{"compound": "Tl₂BaS₂", "space_group": "No. 166", "system": "point defect Zn_Tl, 1-in-14 replacement", "method": "HSE06", "calculated width of the largest electronic gap close to E_F [eV]": 0.909, "calculated E_LUMO − E_HOMO [eV]": 0.694, "cell spin magnetic moment [Bohr magnetons]": 1, "highest spin moment of any atom [Bohr magnetons]": 0.090}
{"compound": "Mn₂InBiO₆", "space_group": "No. 146", "system": "point defect As_Bi, 1-in-4 replacement", "method": "r2SCAN", "cell spin magnetic moment [Bohr magnetons]": 32, "highest spin moment of any atom [Bohr magnetons]": 3.995}
{"compound": "Zr₃Hf₄C₃N₄", "space_group": "No. 8", "system": "point defect P_C (site 2 of 3), 1-in-9 replacement", "method": "r2SCAN", "energy of substitution [eV]": 1.38}
{"compound": "delafossite PdCoO2", "space_group": "R-3m", "system": "Pt substituting for Pd, 14.3% Pt", "method": "PBEsol+DMFT", "max. long-lived d moment (PM state) [Bohr magnetons]": 0.078, "highest instantaneous on-site magnetic moment of the d electrons [Bohr magnetons]": 1.033}